At the transition-state theory on r2SCAN+rVV10 (no better than guessing on published processes) level, the initial uptake of (ethylcyclopentadienyl)(pyrrolyl)ruthenium after the inhibitor acetic acid (100 Pa; a layer with a one-molecule gap in each cell wherever it stays, which leaves SiOCH with none) on pristine Ru(0001) against a methylated amorphous SiO2 model of SiOCH bearing 2.8 Si-CH3 and 1.4 OH groups per nm² (precursor gas at 10 Pa) (remark: this method missed its lab check on sticking probabilities; first steps on ideal surfaces, not a film's selectivity; one patch of a glass that a learned potential made; the slab may have a lower form; this approach missed its lab check on selectivity; uptake on Ru(0001) is rough) shows a log10 of the relative uptake rate on Ru(0001) versus SiOCH at 150 °C of -2.8, a log10 of the relative uptake rate on Ru(0001) versus SiOCH at 250 °C of -3.2 and a log10 of the relative uptake rate on Ru(0001) versus SiOCH at 350 °C of -3.4.